DFT results

[PBEsol + SOC] ThRhSi3 (space group I4mm, no. 107): phonon-limited resistivity at 300 K = 28 μΩ cm